{"compound": "ordered PbS0.5Se0.25Te0.25", "space_group": "P3m1", "method": "r2SCAN", "computed band gap [eV]": 1.11}
{"compound": "GaAgCl4", "space_group": "C2/m", "method": "MACE-MPA-0+D3(BJ) (machine-learned potential)", "lowest optical phonon at the zone centre (negative if imaginary) [cm⁻¹]": 27.55}
{"compound": "ThSbTe", "space_group": "P4/nmm", "system": "+1% equibiaxial strain in (100)", "method": "PBEsol", "volume [Å³/atom]": 29.2}
{"compound": "β′-MoO3", "method": "PBEsol", "shortest distance from O to its first shell of neighbours [Å]": 1.730, "longest distance from O to its first shell of neighbours [Å]": 1.904}